1. FeSi (space group P213), on the lattice of RuSi: GGA-PBEsol density of electronic states g(E) within roughly 0.2 eV on either side of the Fermi level 0.897 states/eV per atom, spin polarization near the Fermi level -72.05 %, largest local magnetic moment (spin contribution) 1.149 μB
2. Ni<sub>2</sub>Cu<sub>3</sub> (space group C2/m, monoclinic), -3% uniaxial strain along [100], other dimensions held: GGA-PBEsol (remark: doubtful: the average over energy may be far from the value at the Fermi level itself, and can even change the other way) density of electronic states g(E) within roughly 0.2 eV on either side of the Fermi level 0.780 states/eV per atom
3. Ag<sub>2</sub>InSb (space group I4/mmm, tetragonal), at 4 GPa: GGA-PBEsol density of electronic states g(E) within roughly 0.2 eV on either side of the Fermi level 0.317 states/eV per atom, mean magnitude of the group velocity on the Fermi surface 11.24 10⁵ m/s
4. FeCoPtNi (space group Pmmm, orthorhombic): revTPSS density of electronic states g(E) within roughly 0.2 eV on either side of the Fermi level 0.555 states/eV per atom, mean magnitude of the group velocity on the Fermi surface 4.363 10⁵ m/s, spin polarization near the Fermi level -35.38 %, largest local magnetic moment (spin contribution) 2.906 μB
5. TaAs (space group P-62m): PW91 density of electronic states g(E) within roughly 0.2 eV on either side of the Fermi level 0.382 states/eV per atom
6. gamma-TiH (space group P42/mmc), +3% biaxial strain in the (001) plane: r²SCAN density of electronic states g(E) within roughly 0.2 eV on either side of the Fermi level 0.528 states/eV per atom, mean magnitude of the group velocity on the Fermi surface 2.803 10⁵ m/s
7. Si<sub>4</sub>C<sub>3</sub>Ge (space group Amm2, orthorhombic), -2% uniaxial strain along [001]: r2SCAN+D3(BJ) density of electronic states g(E) within roughly 0.2 eV on either side of the Fermi level 0.090 states/eV per atom
8. GeGa2Te4 (space group I-4m2), at 3 GPa: LDA density of electronic states g(E) within roughly 0.2 eV on either side of the Fermi level 0.559 states/eV per atom
9. Cd2SeTe (space group R-3m), -1.2% uniaxial strain along [0001]: GGA-PBEsol density of electronic states g(E) within roughly 0.2 eV on either side of the Fermi level 0.350 states/eV per atom, mean magnitude of the group velocity on the Fermi surface 4.547 10⁵ m/s, strain energy 0.734 meV/atom, uniaxial stress (tension positive) -0.710 GPa
10. ordered Ta<sub>0.75</sub>Nb<sub>0.25</sub>C (space group C2/m, monoclinic), -0.8% uniaxial strain along [010]: r²SCAN density of electronic states g(E) within roughly 0.2 eV on either side of the Fermi level 0.326 states/eV per atom, strain energy 1.222 meV/atom, uniaxial stress (tension positive) -4.293 GPa
11. ordered Si<sub>0.5</sub>Sn<sub>0.5</sub> (space group I-4m2, tetragonal), at 2 GPa: AM05 density of electronic states g(E) within roughly 0.2 eV on either side of the Fermi level 0.398 states/eV per atom, mean magnitude of the group velocity on the Fermi surface 12.58 10⁵ m/s
12. MnZn<sub>3</sub> (space group Cmmm, orthorhombic), on the lattice of MnCu3: GGA-PBEsol density of electronic states g(E) within roughly 0.2 eV on either side of the Fermi level 0.621 states/eV per atom, mean magnitude of the group velocity on the Fermi surface 3.469 10⁵ m/s, spin polarization near the Fermi level -13.91 %, largest local magnetic moment (spin contribution) 2.110 μB; vs observed: unstrained MnZn3 (α): ordered moment 2.5 μB (for Mn, neutron diffraction)
13. Mo<sub>2</sub>CoS<sub>4</sub> (space group C2/m, monoclinic): revPBE density of electronic states g(E) within roughly 0.2 eV on either side of the Fermi level 0.484 states/eV per atom
14. Sn2HgSeTe2 (space group P-3m1), -1.5% biaxial strain in the (0001) plane, other dimensions held: revPBE density of electronic states g(E) within roughly 0.2 eV on either side of the Fermi level 0.396 states/eV per atom
15. AgCuZn<sub>2</sub> (space group P4/mmm, tetragonal): WC density of electronic states g(E) within roughly 0.2 eV on either side of the Fermi level 0.256 states/eV per atom, mean magnitude of the group velocity on the Fermi surface 11.93 10⁵ m/s
16. NbSnS<sub>4</sub> (space group P2/m, monoclinic), at 4 GPa: PBE+D3(BJ) density of electronic states g(E) within roughly 0.2 eV on either side of the Fermi level 0.414 states/eV per atom
17. W4MoN5 (space group P-6m2), +1% uniaxial strain along [0001]: r²SCAN density of electronic states g(E) within roughly 0.2 eV on either side of the Fermi level 0.513 states/eV per atom, strain energy 1.734 meV/atom, uniaxial stress (tension positive) 5.958 GPa
18. CoZnTe<sub>2</sub> (space group P3m1, trigonal): GGA-PBEsol (remark: doubtful) density of electronic states g(E) within roughly 0.2 eV on either side of the Fermi level 0.664 states/eV per atom, spin polarization near the Fermi level -36.15 %
19. Hf<sub>4</sub>CN<sub>3</sub> (space group R-3m, rhombohedral): GGA-PBEsol density of electronic states g(E) within roughly 0.2 eV on either side of the Fermi level 0.266 states/eV per atom
20. ordered Ta<sub>0.5</sub>Nb<sub>0.5</sub>N (space group Cm, monoclinic): r2SCAN+rVV10 density of electronic states g(E) within roughly 0.2 eV on either side of the Fermi level 0.234 states/eV per atom
21. ordered TiGa<sub>0.5</sub>Al<sub>0.5</sub> (space group Cmmm, orthorhombic): GGA-PBEsol density of electronic states g(E) within roughly 0.2 eV on either side of the Fermi level 0.831 states/eV per atom, mean magnitude of the group velocity on the Fermi surface 3.278 10⁵ m/s, isotropic shear modulus μ (Hill approximation) 72.08 GPa, Hill Young's modulus E<sub>H</sub> 181.7 GPa, Hill-averaged Poisson ratio 0.260, longitudinal acoustic velocity (polycrystalline average) 6.568 km/s
22. As1 Br1 Sn2 (space group Amm2, #38), +1.5% uniaxial strain along [100]: LDA (remark: doubtful) density of electronic states g(E) within roughly 0.2 eV on either side of the Fermi level 0.114 states/eV per atom
23. VWSi<sub>4</sub> (space group C2/m, monoclinic): LAK density of electronic states g(E) within roughly 0.2 eV on either side of the Fermi level 0.300 states/eV per atom
24. Ti<sub>5</sub>C<sub>2</sub>N<sub>3</sub> (space group I4/mmm, tetragonal): GGA-PBEsol density of electronic states g(E) within roughly 0.2 eV on either side of the Fermi level 0.355 states/eV per atom